Computed values

C15 TaV2 (Fd-3m), r2SCAN-optimized geometry
functional: HSE06 + Boltzmann transport with a constant relaxation time
remark: the same calculation in r2SCAN missed its lab check on Hall coefficients for a constant mean free path
ordinary R_H (295 K, B → 0): 4.17 ×10⁻¹⁰ m³/C

diamond cubic silicon, vanadium at an interstitial site, best-case growth conditions for incorporation, μ_V = -1.39 eV with the elemental standard state as zero
functional: r2SCAN with HSE06 band edges
remark: a lower state may be missing
E_form at the VBM (q = +2): 1.95 eV
E_form at the VBM (q = +1): 2.37 eV
E_form at the VBM (q = 0): 3.23 eV
E_form at the VBM (q = -1): 4.36 eV
defect formation energy E^f for a mid-gap Fermi level: 2.94 eV

gaseous Ti(SiH3)Cl3, name: trichloro(silyl)titanium
functional: CCSD(T)//ωB97X-D3(BJ)
remark: not checked against measurements
first vertical ionization energy: 9.72 eV
first adiabatic ionization energy (cation relaxes to a rearranged structure): 7.97 eV
EA_vert: 2.00 eV
adiabatic electron affinity (AEA): 2.55 eV
negative-ion vertical detachment energy: 2.97 eV

perovskite-structured SrHfO3, (001) film, -3% epitaxial strain, I4/mcm structure, pseudocubic cell with a ≤ b
functional: GGA-PBEsol
remark: not checked against measurements; its symmetry isn't settled
cell length a: 3.949 Å
length of lattice vector b: 3.949 Å
unit cell parameter c: 4.188 Å
V_cell/Z: 65.32 Å3
average cation–anion–cation bond angle between linked octahedra: 160.4 deg

free-standing 2H-WS2 monolayer with C at the S site
functional: HSE06 hybrid DFT
stable charge state at midgap Fermi level: 0.00 e
most positive thermodynamically stable charge: 0.00 e
minimum stable defect charge q_min: -1 e

strontium titanate (Pm-3m), cubic perovskite structure, in tension along [100], other stresses relaxed
functional: GGA-PBEsol
remark: in r2SCAN the structure is unstable, or nearly so, even before it's strained
σ_true at 1% tensile strain: 2.85 GPa
σ_true at 2.5% tensile strain: 6.66 GPa
σ_true at 5% tensile strain: 11.8 GPa
σ_true at 7.5% tensile strain: 15.7 GPa
σ_true at 10% tensile strain: 18.7 GPa
σ_true at 12.5% tensile strain: 20.9 GPa

the gas-phase dissociative electron attachment e⁻ + Ru(PhEt)(cod) → Ru(PhEt)⁻ + cod, PhEt: ethylbenzene, cod: 1,5-cyclooctadiene
functional: ωB97M-V//ωB97X-D3(BJ)
remark: not checked against measurements
thermochemical threshold at 0 K: 3.32 eV

cobalt monosilicide (P213), free-standing (100) nanofilm (thickness 0.22 nm), film of 4 atomic layers, two mixed Co/Si surfaces cut 0.87 Å above the underlying Co/Si layer, current along the more poorly conducting in-plane <100> direction at 300 K, site-projected using atomic spheres
functional: r2SCAN meta-GGA
remark: the relaxation wasn't fully converged; magnetic here, unlike the bulk, perhaps spuriously; functionals differ widely on its moments
G_layer/G_total (ballistic, layer 1 from the top, Co): 42.9 %
G_layer/G_total (ballistic, layer 2 from the top, Si): 7.1 %

[CeF4(OH)(H2O)]2− in water, geometry: octahedral, multiplicity: 2
functional: ωB97M-V/SMD//B3LYP-D4 with no outer waters
smallest WBI between Ce and a bonded F atom: 0.55
maximum Ce–F Wiberg bond index: 0.59
WBI(Ce–OH): 0.67
Ce–OH2 Wiberg bond index: 0.20

WO3 (P21/c), Y on W's site
functional: r2SCAN meta-GGA
remark: this charge state isn't settled
Bader charge on Y for defect charge state q = -1: 2.32 e
Bader charge on Y for defect charge state q = -3: 2.29 e

the reaction 1/2 [RuCl2(CO)3]2(g) + 1/3 B2H6(g) → Ru(s) + 2/3 BCl3(g) + 3 CO(g) + H2(g)
functional: rev-vdW-DF2
remark: this method missed its lab check, putting depositions too far uphill
E_elec(products) − E_elec(reactants): 2.24 eV
reaction Gibbs energy at 200 °C with all gaseous species at partial pressures of 1 bar: -0.66 eV
reaction Gibbs energy at 300 °C with all gaseous species at partial pressures of 1 bar: -1.19 eV
reaction Gibbs energy at 400 °C with all gaseous species at partial pressures of 1 bar: -1.72 eV

GaN(0001), with H on three in four of the top Ga atoms, surface N atom (bonded to 4 Ga; 0.8 Å below the surface's top heavy atom; N-Ga 1.91 to 1.96 Å; one of 3 alike)
functional: PBEsol ΔSCF on r2SCAN+rVV10 geometries
remark: its lab check passed, but had no case like this; the slab has an unscreened polarization field; the slab's own field lowers the top's lines by roughly 0.2 eV against the substrate's
N 1s chemical shift referenced to the substrate's own N 1s line: -0.38 eV